Simulation summary

DFT-r2SCAN predicts that Al3Ga3La2 (Pm) has an interband imaginary permittivity ε″ at 3 eV of 14 and an interband imaginary permittivity ε″ at 5 eV of 10. In the lab, Mn5O8 (C2/m) shows a density of 4.85 g/cm³ (monoclinic, 293 K). r2SCAN+U gives Mn5O8 (C2/m) a shear modulus μ of 51.6 GPa, a Young's modulus of elasticity of 129 GPa, a Poisson's ratio ν of 0.25, a density ρ of 4.31 g/cm³, a bulk modulus of 75.9 GPa and a universal elastic anisotropy index of 3.3.